Computed values

formula & space group & functional & remark & formation energy referenced to the Immm phases of Ti$_3$Fe and Ti$_3$Co [meV/atom] \\
\hline
Ti12Fe3Co & C2/m & optPBE-vdW & doubtful: it includes the strain energy of another functional's geometry & 1.878 \\